First-principles data

Formula & Case & Method & Remark & Adsorption energy (negative if bound) [eV] \\
\hline
CO precursor or reactant on an unpassivated monoclinic HfO$_2$($\bar{1}$11) surface & undissociated, 0.76 molecules/nm² & HSE06-D3//r2SCAN+rVV10 & - & -0.58 \\
H$_2$O/a-SiO$_2$ with 4.1 surface OH groups per nm² & undissociated, 0.69 molecules/nm² & rev-vdW-DF2//r2SCAN+rVV10 & the same calculation in r2SCAN+rVV10 missed its lab check; one small patch, and a learned potential made the glass; the surface is metastable, as it has a lower form & -0.74 \\